Simulation summary

P13C2 (No. 166) by HSE06 hybrid DFT (remark: without LO-TO splitting) → highest Γ-point phonon frequency 689 cm⁻¹